At the r2SCAN+rVV10 and r2SCAN level, Ga2 Te5 (#36) shows an elastic constant (C44) of 11.3 GPa, an elastic constant (C55) of 7.0 GPa and an elastic constant (C66) of 17.9 GPa.
At the r2SCAN level, As2 K3 La1 O8 (#4) shows an elastic constant (C46) of -0.4 GPa.
At the r2SCAN+rVV10 and r2SCAN level, Ba5 O1 P2 S1 (#36) shows an elastic constant (C44) of 13.4 GPa, an elastic constant (C55) of 31.8 GPa and an elastic constant (C66) of 24.0 GPa.
According to r2SCAN, TlP5 (Pmc21) has an elastic constant (C44) of 12.8 GPa, an elastic constant (C55) of 16.0 GPa and an elastic constant (C66) of 3.4 GPa.
At the r2SCAN+rVV10 and r2SCAN level, Rb2 S5 (#19) shows an elastic constant (C11) of 27.9 GPa, an elastic constant (C12) of 10.0 GPa, an elastic constant (C13) of 9.8 GPa, an elastic constant (C22) of 36.4 GPa, an elastic constant (C23) of 9.2 GPa and an elastic constant (C33) of 26.1 GPa.
According to r2SCAN, Ag1 N1 O3 (#161) has an elastic constant (C11) of 63.2 GPa, an elastic constant (C12) of 41.6 GPa, an elastic constant (C13) of 21.6 GPa, an elastic constant (C33) of 29.8 GPa, an elastic constant (C44) of 6.2 GPa and an elastic constant (C14) of 4.4 GPa.
At the r2SCAN+U and PBEsol+U level, Fe1 O6 Sb1 Y1 (#149) shows an elastic constant (C11) of 273 GPa, an elastic constant (C12) of 133 GPa, an elastic constant (C13) of 100 GPa, an elastic constant (C33) of 187 GPa, an elastic constant (C44) of 75.1 GPa and an elastic constant (C15) of 26.6 GPa.
According to r2SCAN+U and HSE06, Cu1 Fe1 O12 V4 (#5) has an elastic constant (C44) of 27.2 GPa, an elastic constant (C55) of 32.2 GPa, an elastic constant (C66) of 37.0 GPa, an elastic constant (C15) of 0.6 GPa, an elastic constant (C25) of -3.8 GPa and an elastic constant (C35) of -4.2 GPa.